antifluorite Ca2Sn, electrons; r²SCAN+SOC (remark: The undoped crystal's own electrons and holes change the coefficient by 10 μV/K or more up to 10¹⁹ per cm³ at 900 K, and the second set's often at heavier doping and lower temperature too. Those values hang on the gap, and on giving electrons and holes the same relaxation time. r2SCAN usually makes a gap too narrow. HSE06 gives these bands a gap of 0.93 eV); S (900 K, doping 1e+18 cm⁻³) -395 μV K⁻¹; S (900 K, doping 1e+19 cm⁻³) -411 μV K⁻¹; S (900 K, doping 1e+20 cm⁻³) -250 μV K⁻¹; S (900 K, doping 1e+21 cm⁻³) -97 μV K⁻¹
BeS [P63mc], electrons; r²SCAN+SOC; S (900 K, doping 1e+18 cm⁻³) -625 μV K⁻¹; S (900 K, doping 1e+19 cm⁻³) -427 μV K⁻¹; S (900 K, doping 1e+20 cm⁻³) -232 μV K⁻¹; S (900 K, doping 1e+21 cm⁻³) -77 μV K⁻¹
diamond-cubic Ge [Fd-3m], electrons; r²SCAN+SOC (remark: The undoped crystal's own electrons and holes change the coefficient by 10 μV/K or more up to 10¹⁸ per cm³ at 600 K and up to 10¹⁹ at 900 K, and the second set's often at heavier doping and lower temperature too. Those values hang on the gap, and on giving electrons and holes the same relaxation time. r2SCAN usually makes a gap too narrow. HSE06 gives these bands a gap of 0.69 eV); S (900 K, doping 1e+18 cm⁻³) -181 μV K⁻¹; S (900 K, doping 1e+19 cm⁻³) -282 μV K⁻¹; S (900 K, doping 1e+20 cm⁻³) -188 μV K⁻¹; S (900 K, doping 1e+21 cm⁻³) -88 μV K⁻¹
Sb2O(SO4)(TeO3) [P-1], electrons; HSE06+SOC; S (900 K, doping 1e+18 cm⁻³) -744 μV K⁻¹; S (900 K, doping 1e+19 cm⁻³) -545 μV K⁻¹; S (900 K, doping 1e+20 cm⁻³) -347 μV K⁻¹; S (900 K, doping 1e+21 cm⁻³) -148 μV K⁻¹
Sc2Se3 [R-3], electrons; r²SCAN+SOC (remark: The undoped crystal's own electrons and holes change the coefficient by 10 μV/K or more up to 10¹⁸ per cm³ at 900 K, and the second set's often at heavier doping and lower temperature too. Those values hang on the gap, and on giving electrons and holes the same relaxation time. r2SCAN usually makes a gap too narrow. HSE06 gives these bands a gap of 1.68 eV); S (900 K, doping 1e+18 cm⁻³) -640 μV K⁻¹; S (900 K, doping 1e+19 cm⁻³) -558 μV K⁻¹; S (900 K, doping 1e+20 cm⁻³) -361 μV K⁻¹; S (900 K, doping 1e+21 cm⁻³) -160 μV K⁻¹
orthorhombic K2LiAlP2 [Ibam], holes; r²SCAN+SOC; S (900 K, doping 1e+18 cm⁻³) 729 μV K⁻¹; S (900 K, doping 1e+19 cm⁻³) 531 μV K⁻¹; S (900 K, doping 1e+20 cm⁻³) 334 μV K⁻¹; S (900 K, doping 1e+21 cm⁻³) 149 μV K⁻¹
La2AgP2O [C2/m], holes; r²SCAN+SOC (remark: The undoped crystal's own electrons and holes change the coefficient by 10 μV/K or more up to 10¹⁹ per cm³ at 600 K and up to 10²⁰ at 900 K, and the second set's often at heavier doping and lower temperature too. Those values hang on the gap, and on giving electrons and holes the same relaxation time. r2SCAN usually makes a gap too narrow. HSE06 gives these bands a gap of 0.57 eV); S (900 K, doping 1e+18 cm⁻³) 33 μV K⁻¹; S (900 K, doping 1e+19 cm⁻³) 117 μV K⁻¹; S (900 K, doping 1e+20 cm⁻³) 208 μV K⁻¹; S (900 K, doping 1e+21 cm⁻³) 69 μV K⁻¹
monoclinic Rb6AlSb3 [P2_1/m], holes; r²SCAN+SOC (remark: The undoped crystal's own electrons and holes change the coefficient by 10 μV/K or more up to 10¹⁸ per cm³ at 600 K and up to 10¹⁹ at 900 K, and the second set's often at heavier doping and lower temperature too. Those values, of which some even have their sign reversed, hang on the gap, and on giving electrons and holes the same relaxation time. r2SCAN usually makes a gap too narrow. HSE06 gives these bands a gap of 0.89 eV); S (900 K, doping 1e+18 cm⁻³) -258 μV K⁻¹; S (900 K, doping 1e+19 cm⁻³) 394 μV K⁻¹; S (900 K, doping 1e+20 cm⁻³) 267 μV K⁻¹; S (900 K, doping 1e+21 cm⁻³) 75 μV K⁻¹
YScO2Te [P21/m], holes; r²SCAN+SOC; S (900 K, doping 1e+18 cm⁻³) 645 μV K⁻¹; S (900 K, doping 1e+19 cm⁻³) 448 μV K⁻¹; S (900 K, doping 1e+20 cm⁻³) 252 μV K⁻¹; S (900 K, doping 1e+21 cm⁻³) 74 μV K⁻¹
cubic CaPb3 [Pm-3m], electrons; HSE06+SOC; S (900 K, doping 1e+18 cm⁻³) -27 μV K⁻¹; S (900 K, doping 1e+19 cm⁻³) -28 μV K⁻¹; S (900 K, doping 1e+20 cm⁻³) -30 μV K⁻¹; S (900 K, doping 1e+21 cm⁻³) -45 μV K⁻¹
rhombohedral AlSiSe [R-3m], holes; HSE06+SOC; S (900 K, doping 1e+18 cm⁻³) 630 μV K⁻¹; S (900 K, doping 1e+19 cm⁻³) 433 μV K⁻¹; S (900 K, doping 1e+20 cm⁻³) 243 μV K⁻¹; S (900 K, doping 1e+21 cm⁻³) 95 μV K⁻¹
Sn3TeS8 [R-3m], holes; HSE06+SOC; S (900 K, doping 1e+18 cm⁻³) 359 μV K⁻¹; S (900 K, doping 1e+19 cm⁻³) 522 μV K⁻¹; S (900 K, doping 1e+20 cm⁻³) 330 μV K⁻¹; S (900 K, doping 1e+21 cm⁻³) 130 μV K⁻¹